{"compound": "La₂BiSb₂", "space_group": "#71", "method": "DFT (PBEsol)", "lowest optical-branch frequency at the BZ center (negative for an imaginary mode) [cm⁻¹]": 54.04}
{"compound": "alpha-NiS", "space_group": "P63/mmc", "method": "hybrid DFT (HSE06)", "lowest optical-branch frequency at the BZ center (negative for an imaginary mode) [cm⁻¹]": 91.53}
{"compound": "Li₂MgZnH₆", "space_group": "#146", "method": "DFT (PBEsol)", "lowest optical-branch frequency at the BZ center (negative for an imaginary mode) [cm⁻¹]": 143.8, "one-third of the trace of the high-frequency dielectric tensor": 5.118, "n∞ (orientational average)": 2.262, "optical anisotropy Δn (ne − no)": 0.039}
{"compound": "NbOs₃", "space_group": "#221", "method": "MACE-MPA-0 (machine-learned potential)", "lowest optical-branch frequency at the BZ center (negative for an imaginary mode) [cm⁻¹]": 75.74}
{"compound": "V₂O₅", "space_group": "#2", "system": "+1% uniaxial strain along [100]", "method": "PET-OMat-S+D3(BJ) (machine-learned potential)", "lowest optical-branch frequency at the BZ center (negative for an imaginary mode) [cm⁻¹]": 70.15}
{"compound": "B₆P₂AsSb₃", "space_group": "#156", "system": "-2.4% biaxial strain in the (10-10) plane", "method": "optPBE-vdW", "lowest optical-branch frequency at the BZ center (negative for an imaginary mode) [cm⁻¹]": 62.27}
{"compound": "Cd2Sn2As2BiSb", "space_group": "C2", "system": "+1.2% uniaxial strain along [100]", "method": "DFT (r2SCAN)", "lowest optical-branch frequency at the BZ center (negative for an imaginary mode) [cm⁻¹]": 34.47}
{"compound": "CsCaSbBr6", "space_group": "P312", "method": "PET-OMAD-S (machine-learned potential)", "lowest optical-branch frequency at the BZ center (negative for an imaginary mode) [cm⁻¹]": 17.50}
{"compound": "K2Pb2S3", "space_group": "C2/m", "method": "DFT (LDA)", "lowest optical-branch frequency at the BZ center (negative for an imaginary mode) [cm⁻¹]": 53.07}
{"compound": "GaAlB₂N₄", "space_group": "#38", "method": "MACE-MPA-0+D3(BJ) (machine-learned potential)", "lowest optical-branch frequency at the BZ center (negative for an imaginary mode) [cm⁻¹]": 190.8}
{"compound": "W₂Ti₂S₇Se", "space_group": "#156", "method": "GFN1-xTB (tight binding)", "remark": "doubtful: it relaxed to a cell whose proportions differ from the given one's by over 8%", "lowest optical-branch frequency at the BZ center (negative for an imaginary mode) [cm⁻¹]": 10.61}
{"compound": "MgAl₂B₆", "space_group": "#191", "method": "hybrid DFT (HSE06)", "lowest optical-branch frequency at the BZ center (negative for an imaginary mode) [cm⁻¹]": 249.8}
{"compound": "RuPd₅", "space_group": "#189", "method": "hybrid DFT (HSE06)", "lowest optical-branch frequency at the BZ center (negative for an imaginary mode) [cm⁻¹]": -287.7}
{"compound": "WPdPt", "space_group": "#63", "system": "+3.6% biaxial strain in the (100) plane, other dimensions held", "method": "DFT (PBEsol)", "lowest optical-branch frequency at the BZ center (negative for an imaginary mode) [cm⁻¹]": 70.17}
{"compound": "SrSnO₃", "space_group": "#63", "system": "-0.8% uniaxial strain along [100]", "method": "DFT (r2SCAN)", "lowest optical-branch frequency at the BZ center (negative for an imaginary mode) [cm⁻¹]": 94.16, "one-third of the trace of the high-frequency dielectric tensor": 3.922, "n∞ (orientational average)": 1.980}
{"compound": "SnSi₅C₆", "space_group": "#156", "method": "DFT (r2SCAN)", "lowest optical-branch frequency at the BZ center (negative for an imaginary mode) [cm⁻¹]": 97.00, "Tr(κL)/3 at 300 K [W/mK]": 147.6, "phonon thermal conductivity perpendicular to the c-axis at 300 K [W/mK]": 194.4, "mean κ_lat of the monoisotopic crystal at T = 300 K [W/mK]": 184.5}
{"compound": "TiAlC", "space_group": "P4/nmm", "method": "PET-MAD-S 1.6 (machine-learned potential)", "lowest optical-branch frequency at the BZ center (negative for an imaginary mode) [cm⁻¹]": 196.2}
{"compound": "Rh₂CdHg₃", "space_group": "#65", "method": "DFT (r2SCAN)", "lowest optical-branch frequency at the BZ center (negative for an imaginary mode) [cm⁻¹]": 57.46}
{"compound": "Cd₅S₃Te₂", "space_group": "#119", "method": "DFT (PBEsol)", "lowest optical-branch frequency at the BZ center (negative for an imaginary mode) [cm⁻¹]": 27.07}
{"compound": "Ru₃Co₂Al₅", "space_group": "#10", "method": "MACE-MPA-0 (machine-learned potential)", "lowest optical-branch frequency at the BZ center (negative for an imaginary mode) [cm⁻¹]": 135.3}
{"compound": "MgPt₆Ga", "space_group": "#123", "method": "hybrid DFT (HSE06)", "lowest optical-branch frequency at the BZ center (negative for an imaginary mode) [cm⁻¹]": 73.02}
{"compound": "In4P3As", "space_group": "P3m1", "system": "+2.4% uniaxial strain along [0001], other dimensions held", "method": "DFT (PBEsol)", "lowest optical-branch frequency at the BZ center (negative for an imaginary mode) [cm⁻¹]": 39.44}
{"compound": "ScIrGa₂", "space_group": "#63", "system": "at 3 GPa", "method": "DFT (PBEsol)", "lowest optical-branch frequency at the BZ center (negative for an imaginary mode) [cm⁻¹]": 61.95}
{"compound": "Al₄P₂AsSb", "space_group": "#25", "system": "at 1 GPa", "method": "DFT (r2SCAN)", "lowest optical-branch frequency at the BZ center (negative for an imaginary mode) [cm⁻¹]": 75.45, "Tr(κL)/3 at 300 K [W/mK]": 39.90, "mean κ_lat of the monoisotopic crystal at T = 300 K [W/mK]": 40.58}
{"compound": "TaNi", "space_group": "#129", "system": "-0.75% biaxial strain in the (001) plane", "method": "hybrid DFT (HSE06)", "lowest optical-branch frequency at the BZ center (negative for an imaginary mode) [cm⁻¹]": 146.1}
{"compound": "LuMoO₄Br", "space_group": "#2", "method": "hybrid DFT (HSE06)", "lowest optical-branch frequency at the BZ center (negative for an imaginary mode) [cm⁻¹]": 50.69}
{"compound": "Ti₂Si₃", "space_group": "#194", "method": "DFT (PBEsol)", "lowest optical-branch frequency at the BZ center (negative for an imaginary mode) [cm⁻¹]": 113.5, "basal-plane ρe-ph at 300 K [μΩ·cm]": 45.02, "phonon-limited electrical resistivity ρc at 300 K [μΩ·cm]": 68.48, "λep": 0.301, "300 K electron mean free path [nm]": 5.750}
{"compound": "ZrPd₃Au₂", "space_group": "#65", "system": "+1% biaxial strain in the (001) plane", "method": "MACE-MPA-0 (machine-learned potential)", "lowest optical-branch frequency at the BZ center (negative for an imaginary mode) [cm⁻¹]": 74.27}
{"compound": "Sc2SbO2", "space_group": "I4/mmm", "method": "DFT (PBEsol)", "lowest optical-branch frequency at the BZ center (negative for an imaginary mode) [cm⁻¹]": 66.08}
{"compound": "Ca₂SnO₄", "space_group": "#55", "system": "+1.5% biaxial strain in the (001) plane", "method": "DFT (r2SCAN)", "lowest optical-branch frequency at the BZ center (negative for an imaginary mode) [cm⁻¹]": 104.3}
{"compound": "Ba2F5", "space_group": "Ibam", "method": "DFT (PBEsol)", "lowest optical-branch frequency at the BZ center (negative for an imaginary mode) [cm⁻¹]": 73.41}
{"compound": "NiTi", "space_group": "#11", "system": "+1.2% shear strain between [100] and [010]", "method": "DFT (PBEsol)", "remark": "doubtful: it relaxed to a cell whose proportions differ from the given one's by over 8%", "lowest optical-branch frequency at the BZ center (negative for an imaginary mode) [cm⁻¹]": 155.0}